First-principles data

| compound | space group | case | theory | DOS near EF (about ±0.2 eV) [states/eV per atom] | spin polarisation of the electronic states near the Fermi level [%] | largest single-site spin moment (m_max) [Bohr magnetons] |
|---|---|---|---|---|---|---|
| PdCo₆ | C2/m, No. 12 | (100) facet, 7.8 Å thick film | DFT-PBEsol | 1.219 | -75.67 | 2.021 |